Formula; Space group; Theory; Enthalpy of formation [eV per atom]
Au2Ba5Zn; I4/mcm; DFT (r2SCAN); -0.44
Hf2In3Sc3; Immm; DFT (r2SCAN); -0.35
C4H4KN3O5; P21/c; r2SCAN+rVV10; -0.80
C17H40N8O10; C2; r2SCAN+rVV10; -0.49
Ge2NiTi; P4/nmm; DFT (r2SCAN); -0.44
Cl6InKPb2; R3; r2SCAN+rVV10; -1.49
In3Se4; R-3m; r2SCAN+rVV10; -0.66
Pt3Zn10; Cm; DFT (r2SCAN); -0.41
Mn4SnTe8; R-3m; r2SCAN+rVV10; -0.36
K2NaO3Tl; P21/c; DFT (r2SCAN); -1.27
NaLaSiO4; Pnma; DFT (r2SCAN); -3.16
BaLaMg2In2; P-3m1; DFT (r2SCAN); -0.48
K3PrSe6Tm2; C2/m; r2SCAN+rVV10; -2.03
AuMn2NRh; P4/mmm; DFT (r2SCAN); -0.41
FeHf2Si2; C2/m; DFT (r2SCAN); -0.75
Ti2Sn3; Cmce; DFT (r2SCAN); -0.30
KGd(SeO4)2; P-3m1; DFT (r2SCAN); -1.65
In2PdPtSr; P4/nmm; DFT (r2SCAN); -0.77
BaPd3Si; Imma; DFT (r2SCAN); -0.71
CaGaPdZn; R3m; DFT (r2SCAN); -0.57
Au2BaGaGe; I-4m2; DFT (r2SCAN); -0.55
Al3C3Nb4Zr2; C2/c; DFT (r2SCAN); -0.69
Ti3MoZn; Cmcm; DFT (r2SCAN); -0.14
KTP-type GeKO5P; -; DFT (r2SCAN); -2.24
CrB-type GaLu; -; DFT (r2SCAN); -0.69
Pt3RuSi4Th2; P-4m2; DFT (r2SCAN); -1.16
Ce4Cl2OS4; Cmc21; DFT (r2SCAN); -2.71
MnRh4CuIn2; P4/mmm; DFT (r2SCAN); -0.38
Cl4Cs2I2V; Immm; r2SCAN+U+rVV10; -1.56
Li2Rh; P6/mmm; DFT (r2SCAN); -0.13
Ce3Pt4; R-3; DFT (r2SCAN); -1.18
Y2WCrSi2C; Cm; DFT (r2SCAN); -0.58